{"formula": "ordered Zr0.5Ti0.5N", "sg": "P4/mmm, #123", "case": "point defect O_N (next to 4 Ti and 2 Zr), 6.25% O-doped", "xc": "DFT (PBE)", "D(E) averaged from about 0.4 eV below to about 0.4 eV above EF [states/eV per atom]": 0.409}
{"formula": "AgI", "sg": "F-43m, #216", "case": "point defect Mn_Ag, 1 of 16 replaced", "xc": "DFT (r2SCAN)", "remark": "doubtful: the moment doesn't fit the electron count, so bands are partly filled on this k-mesh", "net spin magnetic moment per cell [μ_B]": 4.25, "highest spin magnetic moment among all atomic sites [μ_B]": 3.998}
{"formula": "AuPd", "sg": "P4/nmm, #129", "xc": "DFT (PBEsol)", "mean carrier speed at the Fermi energy [10⁵ m/s]": 3.859}
{"formula": "LiSbTe2(100)", "sg": "P-421m, #113", "case": "14.6 Å thick film", "xc": "DFT (PBEsol)", "specific surface energy [J m⁻²]": 0.2}